Simulation summary

Y2Co3RuSi2Ge2 in Pm, 2 + 2 superlattice; r²SCAN (remark: doubtful); largest single-site spin moment (m_max): 0.854 Bohr magnetons